Calculated properties

With PBEsol, we obtain for Zn3AuLa (I4mm, No. 107) (remark: without LO-TO splitting) a highest optical phonon frequency at Γ of 192 1/cm.
Calculations on CuSrGe (P63/mmc, No. 194) ((11-20) plane strained biaxially by +1.6%) with BEEF-vdW yield a cell volume per atom of 25 Å^3/atom.
With PBEsol, we obtain for BiLu2AsO8 (C2, No. 5) a cell volume per atom of 12 Å^3/atom.
Calculations on ordered MoS0.5Se1.5 (C2/m, No. 12) (constrained to the Zr2SSe3 lattice) with HSE03 yield a largest local magnetic moment (spin contribution) of 1.904 μ_B.
With mBEEF, we obtain for Ac2NSeI (C2/m, No. 12) (remark: doubtful: it includes the strain energy of another functional's geometry) a formation energy from the elements of -1.9 eV/atom.
Calculations on SrI2 (R-3m, No. 166) with HSE06+D3 yield a lowest Γ-point phonon frequency excluding acoustic modes (imaginary reported as negative) of 67.90 1/cm.
Calculations on ordered Ga0.5Al0.5N (R-3m, No. 166) (P = 9 GPa) with r²SCAN yield an a-axis length of 2.889 Å, a c-axis length of 28.36 Å, a calculated density of 6.063 g/cc, a mean nearest-neighbor separation of 2.034 Å, a smallest first-neighbour distance of gallium of 2.065 Å and a longest center-to-vertex distance in the Ga coordination polyhedron of 2.074 Å.
Calculations on NbSiC2 (R3m, No. 160) with LDA yield a DOS within ~0.2 eV of E_F of 0.471 states/eV per atom and an average Fermi velocity of 3.301 10⁵ m/s.